Crystal; Space group; Case; Method; Remark; Result
B4Hf2Hg4MgTi2; P-3m1, trigonal; -; PBEsol; -; atomic volume 15.0 Å³/atom
Fm-3m BaO(100) on F-43m GaAs(110); -; -; r2SCAN+rVV10; -; "ideal work of separation 0.331 J/m2; shortest interatomic distance across the interface 3.40 Å; interface dipole -0.763 eV"
Fm-3m Pt(100) on Pnma PdGe(111), fit 3; -; -; r2SCAN+rVV10; -; "ideal work of separation 3.83 J/m2; shortest interatomic distance across the interface 2.36 Å; ΔΦ (Pt relative to PdGe) 1.14 eV"
Sc3MgN; Pm-3m; (100) surface; r²SCAN; -; surface energy per unit area 1.27 J/m2
film of IrRh on HfO2; -; -; r2SCAN with HSE06 band edges; "a learned potential made the glass; doubtful"; hole barrier height 3.05 eV
Fm-3m MgO(100) covered by Fm-3m ZrB12(110); -; -; r2SCAN+rVV10; this method failed a lab check: work of separation; ideal work of separation 1.06 J/m2
Fm-3m KBr(100)/R-3m RbLaSe2(10-14) interface; -; -; r2SCAN+rVV10 with HSE06 band edges; -; "valence band offset Ev(KBr) − Ev(RbLaSe2) -1.82 eV; conduction band offset Ec(KBr) − Ec(RbLaSe2) 0.825 eV"
C2/m As2Te3(201) covered by F-43m CuI(110); -; -; r2SCAN+rVV10; -; "ideal work of separation 0.230 J/m2; shortest interatomic distance across the interface 2.56 Å; interface dipole 0.410 eV"
BOsZr (101) surface; I41md, tetragonal; -; r²SCAN; -; surface energy per unit area 1.49 J/m2
I-4 ZnGa2S4(100) covered by P-31m CaSb2O6(10-12), coincidence cell 2; -; -; r2SCAN+rVV10; -; "ideal work of separation 0.541 J/m2; shortest interatomic distance across the interface 1.81 Å; interface dipole -0.310 eV"
P3121 GeO2(10-11) covered by P42/mnm TiO2(100); -; -; r2SCAN+rVV10; -; shortest interatomic distance across the interface 1.77 Å
1L-phosphorene/1L-MoTeS; -; -; r2SCAN+rVV10; -; "interlayer adhesion energy 19.0 meV/Å^2; van der Waals gap 3.39 Å; interface dipole -0.0538 eV"